Calculated properties

With PBEsol, we obtain for MoNbCSi (P3m1, trigonal) (remark: without LO-TO splitting) a maximum zone-center phonon frequency (no LO-TO splitting) of 636 cm-1. With PET-OMAD-S (machine-learned potential), we obtain for IrRu2 (P-3m1, trigonal) (remark: without LO-TO splitting) a maximum zone-center phonon frequency (no LO-TO splitting) of 235 cm-1.